With GGA-PBEsol, we obtain for La2Ti2O7 (Cmc21) (-1.5% biaxial strain in the (010) plane) a lowest optical phonon frequency at Γ (imaginary shown as negative) of 41.24 1/cm.

With WC, we obtain for wurtzite cadmium monosulfide (P63mc) (-2.4% biaxial strain in the (0001) plane) a lowest optical phonon frequency at Γ (imaginary shown as negative) of 38.45 1/cm.

With WC, we obtain for C3GeSi4 (P-43m) a lowest optical phonon frequency at Γ (imaginary shown as negative) of 198.5 1/cm.

Calculations on CoFe (P-6m2) (-1% biaxial strain in the (0001) plane) with MEAM (force field) yield a lowest optical phonon frequency at Γ (imaginary shown as negative) of 146.9 1/cm.

Calculations on N3TiVZr (P3m1) with PET-OMat-S (machine-learned potential) yield a lowest optical phonon frequency at Γ (imaginary shown as negative) of 139.5 1/cm.

Calculations on Ag2GeO4Pb (P-3m1) with DFT-LDA yield a lowest optical phonon frequency at Γ (imaginary shown as negative) of 20.72 1/cm.

Calculations on 2H-zinc monosulfide (+1.6% uniaxial strain along [11-20]) with Stillinger-Weber (force field) yield a lowest optical phonon frequency at Γ (imaginary shown as negative) of 84.88 1/cm.

With PET-OMAD-S (machine-learned potential), we obtain for SnGe (C2/m) (+2.25% biaxial strain in the (001) plane) a lowest optical phonon frequency at Γ (imaginary shown as negative) of 39.49 1/cm.